Compound & Case & Method & Remark & Hf 4f7/2 binding energy (referenced to the vacuum level of the adsorbate-free surface, calibrated to one measured line) [eV] \\
\hline
(-111)-oriented monoclinic HfO2 after surface hydroxylation (2.3 × 10¹⁴ terminal and 2.3 × 10¹⁴ bridging OH groups/cm²) & surface Hf atom (bonded to 6 O, and to Cl of the adsorbate; 1.6 Å below the adsorbate-free surface's top heavy atom; one of 2 alike) beside intact adsorbed TaCl5, coverage 0.76 per nm² & r2SCAN ΔSCF on r2SCAN+rVV10 geometries & its lab check passed, but had no case like this; its calibration, in a metal, may not carry over; a bond of the surface opens; less sure for a transition metal in a compound & 21.53 \\